Simulation summary

## Co3Pt2Cu3 in P4mm, under +5.4% shear between [001] and [110]
DFT-PBEsol results
D(E) averaged from about 0.2 eV below to about 0.2 eV above EF: 0.872 states/eV per atom
spin polarization P close to the Fermi level: -57.04 %
largest local magnetic moment (spin contribution): 1.719 μB
strain energy: 13.12 meV per atom
tangential stress: 6.415 GPa

## 1T-PtSe2 in P-3m1, +2% biaxial strain in the (0001) plane
PBE+D3(BJ) results
D(E) averaged from about 0.2 eV below to about 0.2 eV above EF: 0.247 states/eV per atom
strain energy: 9.334 meV per atom
mean in-plane stress σ∥ (positive = tensile): 3.760 GPa